DFT (PBEsol) run on Na2Cr2O7 (C2/m) (remark: doubtful) finished: direction-averaged hole mass m_h (harmonic mean) = 4.393 mₑ
MACE-MPA-0 (machine-learned potential) run on PbGe₃S₂Te₂ (R-3m) finished: Voigt–Reuss–Hill shear modulus = 18.46 GPa, polycrystalline Young's modulus (Hill) = 49.47 GPa, single-crystal elastic constant C11 = 70.24 GPa, single-crystal elastic constant C12 = 43.00 GPa, single-crystal elastic constant C13 = 41.37 GPa, single-crystal elastic constant C33 = 71.20 GPa
DFT (PBEsol) run on manganese diboride (P6/mmm) finished: formation energy from the elements = -0.35 eV/atom [experimental value: formation enthalpy -94.2 kJ/mol (298 K)]
PBE0 run on stannite copper cadmium germanium selenide (I-42m) finished: photon energy at which the absorption coefficient reaches 10 μm⁻¹ = 2.175 eV, reflectance R at λ = 589 nm = 28.84 %, refractive index at 589 nm = 3.262, extinction coefficient at 589 nm = 0.415, refractive index at 193 nm = 2.590, extinction coefficient at 193 nm = 1.512
HSE06 hybrid DFT run on NiPt₄Fe₅ (Pmmm) finished: calculated energy gap = 0.00 eV
HSE06 hybrid DFT run on MgCa₂AsN (P4/mmm) finished: Voigt–Reuss–Hill shear modulus = 61.84 GPa, polycrystalline Young's modulus (Hill) = 144.7 GPa, single-crystal elastic constant C11 = 155.9 GPa, single-crystal elastic constant C12 = 18.84 GPa, single-crystal elastic constant C13 = 36.23 GPa, single-crystal elastic constant C33 = 165.1 GPa
r2SCAN meta-GGA run on BaSr₄S₅ (I4/m) finished: volume per atom = 28.8 Å³/atom
G0W0+BSE run on double perovskite AgCs₂AsCl₆ finished: refractive index at λ = 589 nm from the Bethe–Salpeter equation = 2.400
DFT (PBEsol) run on ZrTiSn2Se2 (P4mm), at 4 GPa finished: volume per atom = 19.8 Å³/atom
r2SCAN meta-GGA run on MoAu₂O₄ (Fd-3m) finished: electron band mass = 1.17 mₑ
r²SCAN+D3(BJ) run on VBaI₄ (P2/m), spins up-up-down finished: magnetic moment per atom = 0.17 μB per atom
HSE06 hybrid DFT run on MnLaGe (Pmmn), spins up-down-up-down finished: magnetic moment per atom = 0.00 μB per atom